Fe5Co3B8 (Pm), neutral Fe vacancy (site 3 of 5), 32-atom cell by r2SCAN → DOS within ~0.4 eV of EF 0.479 states/eV per atom, degree of spin polarisation around EF -25.49 %, total magnetization of the cell 13.49 μB, maximum spin magnetic moment on a single atom 1.960 μB
Mo2IrRh (Pmm2), neutral Mo-on-Rh antisite, 32-atom cell by PBEsol → DOS within ~0.4 eV of EF 0.817 states/eV per atom